Simulation summary

We ran r2SCAN on an O atom (neighbours In at 2.09 Å (which has 4 O), Zn at 2.13 Å (5 O), In at 2.14 Å (4 O), Zn at 2.15 Å (4 O); 3.6 Å from the defect) at an O vacancy (charge +1; the missing O was bonded to 1 In, 1 Ga and 1 Zn; nearest metals In at 1.8 Å, Zn at 2.1 Å, Ga at 2.8 Å, In at 3.0 Å and Ga at 3.3 Å) in low-density amorphous InGaZnO4 (5.24 g/cm³) (remark: a learned potential made the glass; this form is never the stable one in HSE06) and found that its s-orbital spin population in the atom's PAW sphere is 0.006 electrons and its spin-up minus spin-down p occupancy of the atom's PAW sphere is 0.052 electrons.